compound; space group; case; theory; remark; substitution energy [eV]
CdZnTe₂; P3m1; Mn dopant on a Zn site, substituted fraction x = 1/9; PBE; -; 0.60
CSi7; R3m; H substituting for C, 1 in 4; PBEsol; -; -1.37
orthorhombic PtSi; Pnma; Au substituting for Pt, 1 in 16; SevenNet-0 (machine-learned potential); -; 1.55
ZnGa₂O₄; I4₁/amd; Sb dopant on a Zn site, substituted fraction x = 1/4; SevenNet-0 (machine-learned potential); -; 3.07
Ga2InN3; R3; As substituting for N (site 1 of 4), 1 in 12; r2SCAN; -; 1.39
RhAl3; P4/mmm; Au substituting for Rh, 1 in 8; rev-vdW-DF2; doubtful: it includes the strain energy of another functional's geometry; 1.26
In2ScAlO6; P-6m2; F substituting for O (next to 1 Al), 1 in 18; PBEsol; -; 0.55
PbSnSTe; R3m; Bi substituting for Te, 1 in 7; LDA; doubtful; 0.94